Si2SSe3 in C2 by PBEsol -> orientationally averaged effective hole mass (harmonic average) 0.914 m0
BAlAsBi in R3m by PBEsol+D3 -> orientationally averaged effective hole mass (harmonic average) 0.111 m0
Si2SnGeO8 in Cmm2 by PBEsol -> orientationally averaged effective hole mass (harmonic average) 1.366 m0, Hill-averaged shear modulus G_H 146.4 GPa, Young's modulus (Voigt–Reuss–Hill average) 366.5 GPa, ν_H 0.252, longitudinal sound velocity v_l (polycrystalline) 8.869 km s⁻¹
Cs2Ge2Br3I3 in Cm, biaxially strained by -2.4% in the (001) plane by GLLB-SC -> orientationally averaged effective hole mass (harmonic average) 0.065 m0
w-BN in P63mc, biaxially strained by +1.6% in the (11-20) plane by PBEsol -> orientationally averaged effective hole mass (harmonic average) 0.684 m0, strain-induced change in total energy 9.162 meV/atom, ⟨σ_∥⟩ (tension positive) 15.64 GPa
SnZnSe2, sheet by GLLB-SC (remark: doubtful) -> orientationally averaged effective hole mass (harmonic average) 0.271 m0
Ga2AlN3 in Cm, biaxially strained by -4.5% in the (100) plane by PBE -> orientationally averaged effective hole mass (harmonic average) 0.568 m0, strain-induced change in total energy 52.91 meV/atom, ⟨σ_∥⟩ (tension positive) -17.14 GPa
TiSi3C4 in P3m1 by GFN1-xTB (tight binding) -> orientationally averaged effective hole mass (harmonic average) 1.250 m0, Hill-averaged shear modulus G_H 91.20 GPa, Young's modulus (Voigt–Reuss–Hill average) 235.7 GPa, single-crystal elastic constant C11 358.9 GPa, single-crystal elastic constant C12 130.8 GPa
Pb2ZrHfO6 in P4/mmm by PBE (remark: doubtful) -> orientationally averaged effective hole mass (harmonic average) 1.691 m0
YGaN2 in R-3m by PBEsol -> orientationally averaged effective hole mass (harmonic average) 0.671 m0, Hill-averaged shear modulus G_H 45.08 GPa, Young's modulus (Voigt–Reuss–Hill average) 125.1 GPa, single-crystal elastic constant C11 319.3 GPa, single-crystal elastic constant C12 146.0 GPa
PbSrTi2O6 in Pmm2 by PBEsol+U (remark: doubtful) -> orientationally averaged effective hole mass (harmonic average) 1.394 m0
rhombohedral perovskite AlLaO3 by SCAN (remark: doubtful) -> orientationally averaged effective hole mass (harmonic average) 1.652 m0
LiNbO3-type MgSiO3, biaxially strained by -2.4% in the (0001) plane by WC -> orientationally averaged effective hole mass (harmonic average) 1.659 m0
NaSbBr4, two-dimensional structure, lattice fixed to that of AgSbBr4 by PBEsol (remark: doubtful) -> orientationally averaged effective hole mass (harmonic average) 1.981 m0
cubic Cs3Sb in Fm-3m, -3% uniaxial strain along [110], other dimensions held by PBE (remark: doubtful) -> orientationally averaged effective hole mass (harmonic average) 0.726 m0
Ge2InSbTe5 in Cm, biaxially strained by +4.5% in the (100) plane by PBE (remark: doubtful: the gap is so narrow that the bands may be inverted) -> orientationally averaged effective hole mass (harmonic average) 0.480 m0